Simulation summary

α-cristobalite SiO2(101) with 4.9 single silanols per nm², C atom (in C3H7Cl3MoO; bonded to 3 H and C; one of 2 alike) of the adsorbed product of the step O-MoCl4* + iPrOH → O-MoCl3(OiPr)* + HCl (earlier: MoCl5 binds at O-H and loses Cl as HCl), coverage 0.61 per nm² by HSE06 ΔSCF on r2SCAN+rVV10 geometries (remark: not checked against measurements; the product may have lower forms) → core-level C 1s binding-energy shift (relative to C bonded to 3 H and C in gaseous iPrOH, a mean over 2 such atoms) -0.20 eV
N₃Ta₄ (space group I4/mmm), Al_Ta defect, NaCl-type lattice with ordered vacancies, most favourable of the nonequivalent sites by RPBE on r2SCAN geometries (remark: not checked against measurements) → solution energy (against bulk Al and bulk Ta) 0.78 eV